{"compound": "magnesium oxide (MgO)", "system": "N_O–Ti_Mg center, spin-1 center in the -1 charge state, symmetry close to C2", "method": "HSE06", "net spin on all the Mg atoms [electrons]": 0.08, "net spin on all the N atoms [electrons]": 0.03, "net spin on all the O atoms [electrons]": 0.23, "net spin on all the Ti atoms [electrons]": 1.66}